Calculated properties

compound & system & theory & remark & quadrupole coupling C_Q of ¹⁷O [MHz] & field-gradient asymmetry η \\
\hline
a-InGaZnO$_4$ & O atom (neighbours Ga at 1.80 Å (which has 4 O), Zn at 1.87 Å (4 O), In at 2.20 Å (6 O); 3.53 Å from the defect) at an O vacancy (charge 0; the missing O was bonded to 1 Ga and 2 Zn; nearest metals Zn at 1.8 Å, Zn at 2.4 Å, Ga at 3.5 Å, Zn at 3.6 Å and Zn at 3.6 Å) & LAK on r2SCAN geometries & such values missed their lab check; a learned potential made the glass; it may ionize in a larger cell; includes a lasting rearrangement of the glass & 3.96 & 0.79 \\